{"compound": "C", "space_group": "Fd-3m", "system": "vacancy of C, charge -2, spin 1, about C3v symmetry, nucleus: C with 3 C at 1.49 to 1.50 Å, with the most spin, mean of 3 alike", "method": "DFT-HSE06", "principal ¹³C hyperfine value (smallest in size) [MHz]": 111, "principal ¹³C hyperfine value (middle in size) [MHz]": 111, "principal ¹³C hyperfine value (largest in size) [MHz]": 195, "core-polarization part of the isotropic ¹³C hyperfine coupling [MHz]": -30.9}
{"compound": "O atom adsorbed on the clean Cu(100) surface", "system": "coverage 0.99 per nm²", "method": "vdW-DF2", "shortest bond from adsorbate O to surface Cu [Å]": 2.04}
{"compound": "wurtzite ZnO", "space_group": "P63mc", "system": "Ca on Zn's site, neutral, 1e20 defects/cm³", "method": "r²SCAN + T-matrix and Boltzmann transport", "remark": "this method missed its lab check; the longest shear waves are probably too slow", "mean phonon-defect scattering rate from the force-constant change alone (0.5 THz) [ns⁻¹]": 0.10, "mean phonon-defect scattering rate from the force-constant change alone (1 THz) [ns⁻¹]": 1.3}
{"compound": "amorphous SiO₂ with 4.1×10¹⁴ OH/cm²", "system": "reaction O-H* + MoO2Cl2 → O-MoO2Cl* + HCl at a full inhibitor layer of (3-aminopropyl)triethoxysilane (bound by APTES + H* → SiC7H18NO2* + C2H6O; 1.4 per nm²), less one molecule per cell,, 1.45 nm² cell, gas at 10 Pa", "method": "transition-state theory on r²SCAN+rVV10", "remark": "not checked against measurements; one patch of a glass that a learned potential made; the slab has a lower form; with estimated vibrations", "log10 of the net rate per site in s⁻¹, ignoring competing reactions (250 °C)": -0.8, "log10 of the net rate per site in s⁻¹, ignoring competing reactions (400 °C)": -0.8, "log10 of the net rate per site in s⁻¹, ignoring competing reactions (550 °C)": -0.8}
{"compound": "scission of surface-bound Al(CH₃)F₂ into surface-bound AlF₂ and CH₃ on Rh(211)", "method": "harmonic transition-state theory on RPBE//rev-vdW-DF2", "log10 of the forward rate constant in s⁻¹ (200 °C)": 12.4, "log10 of the forward rate constant in s⁻¹ (300 °C)": 12.4, "log10 of the forward rate constant in s⁻¹ (400 °C)": 12.4, "log10 of the backward rate constant in s⁻¹ (300 °C, per site at unit coverages)": 8.6, "log10 of the reaction probability per collision from the gas (300 °C)": 0.0}
{"compound": "single gas-phase pair of neutral Cr atoms", "system": "lowest electronic state found, spin-unrestricted", "method": "scalar-relativistic r²SCAN", "expectation value of S² (0.5 Å apart)": 0.00, "expectation value of S² (0.6 Å apart)": 0.00, "expectation value of S² (0.7 Å apart)": 0.00, "expectation value of S² (0.8 Å apart)": 0.00, "expectation value of S² (0.9 Å apart)": 0.00, "expectation value of S² (1 Å apart)": 0.00}
{"compound": "the gas-phase dissociative electron attachment e⁻ + CHF2CF2CHF2 → CHF2CFCHF2⁻ + F", "system": "parent molecule: 1,1,2,2,3,3-hexafluoropropane", "method": "r²SCAN-D4//ωB97X-D3(BJ)", "remark": "not checked against measurements", "thermochemical threshold energy at 0 K [eV]": 2.96}
{"compound": "Ag", "space_group": "No. 225", "system": "twinned slab bounded by two (111) twin boundaries three interplanar spacings apart, both faces together", "method": "RPBE on r²SCAN geometries", "remark": "not checked against measurements", "fault energy [mJ/m²]": 13.5}
{"compound": "a-SiC:H (42 at.% H, Si₄₀C₄₄H₆₀)", "system": "reaction Si-C + H2 → Si-H + H-C of one molecule with one Si-C bond, at one 1.97 Å bond picked for a low transition state, with the attacked Si bonded to 3 C and 1 Si, and the leaving C to 2 H and 2 Si at angles of 103°, 110° and 130° to the bond", "method": "transition-state theory on r²SCAN+rVV10", "remark": "not checked against measurements; the glass is a bond-switching model; other bonds change too; no tunnelling or back reaction", "log10 of the prefactor in s⁻¹ (including the zero-point term, 25 °C)": 13.1, "log10 of the rate constant in s⁻¹ (once the molecule is beside the bond, 400 °C)": 4.1, "log10 of the rate per bond in s⁻¹ (in equilibrium with the gas at 1 bar, 400 °C)": -8.1, "log10 of the prefactor in s⁻¹ (including the zero-point term, 400 °C)": 12.8, "log10 of the rate constant in s⁻¹ (once the molecule is beside the bond, 900 °C)": 7.6, "log10 of the rate per bond in s⁻¹ (in equilibrium with the gas at 1 bar, 900 °C)": -1.9}
{"compound": "bare RuAl(110)", "system": "surface Al atom (bonded to 6 Ru and 3 Al, and to In of the adsorbate; level with the adsorbate-free surface's top heavy atom; one of 2 alike) beside reacted InMe3 (split into CH3In (on Al and Ru) and 2 × CH3 (on Al and Ru)), coverage 1.00 per nm²", "method": "r²SCAN ΔSCF on r²SCAN+rVV10 geometries", "remark": "its lab check passed, but had no case like this; other products may be lower", "core-level Al 2p3/2 binding-energy shift (relative to the substrate's own line) [eV]": 0.26, "initial-state part of the Al 2p3/2 shift (relative to the substrate's own line) [eV]": 0.44, "final-state (screening) part of the Al 2p3/2 shift (relative to the substrate's own line) [eV]": -0.18}
{"compound": "gaseous SnCl4(OH2)", "system": "name: aquatetrachlorotin", "method": "ωB97X-D3(BJ)", "zero-point energy [eV]": 0.813, "lowest harmonic wavenumber [cm-1]": 64, "highest harmonic wavenumber [cm-1]": 3901}
{"compound": "bare cobalt(0001)", "system": "reaction Ru(tmm)(CO)3 → Ru(tmm)(CO)2* + CO* (Ru(tmm)(CO)3 = tricarbonyl(trimethylenemethane)ruthenium) at a full inhibitor layer of (dimethylamino)trimethylsilane (bound by SiMe3(NMe2) → SiC5H14N* + ½ H2; 2.0 per nm²), 1.47 nm² cell", "method": "r²SCAN+rVV10", "remark": "not checked against measurements; the inhibitors move aside, over an unknown barrier", "reaction energy (from the separated reactants to the adsorbed products) [eV]": -1.85}